- KGe3TaO9 (P-6c2): r²SCAN electron mass (in the ab plane) 0.85 m_e, electron mass (along c) 0.40 m_e